DFT results

Compound  System  Method  Remark  ¹⁷O QCC (C_Q) [MHz]
amorphous InGaZnO4 (cooled at 3 K/ps)  O atom (bonded to 2 In, 1 Ga and 1 Zn; 3.57 Å from the defect) at an O vacancy holding one H (charge -1; as H on metal; the missing O was bonded to 3 In; nearest metals In at 1.9 Å, In at 1.9 Å, In at 2.0 Å, Zn at 2.9 Å and Ga at 3.5 Å)  LAK on r2SCAN geometries  such values missed their lab check; a learned potential made the glass; metals trap two of the electrons, and in HSE06 such forms are almost never as stable as charge +1; includes a lasting rearrangement of the glass  -2.47